DFT results

We ran r2SCAN+rVV10 on monoclinic Sn$_3$Se$_3$S in P2$_1$/m, #11 and found that its elastic constant C$_{46}$ is -4.9 GPa.

When Ge5Si11 in Cm is calculated with DFT-r2SCAN, the volume per atom is 20.9 Å³ per atom.

When triclinic UTlH2F8 in P-1, triclinic is calculated with r2SCAN+rVV10, the m$_e$* at 3° from c is 34 m_0.

We ran r2SCAN+U shifted to the HSE06 gap on CsTlNiF6 in Imma and found that its n(0) is 1.57, its ion-clamped dielectric constant is 2.46, its index of refraction at 589 nm is 1.59, its birefringence Δn at long wavelengths is 0.038, its Δn(589 nm) is 0.039 and its Abbe value is 28.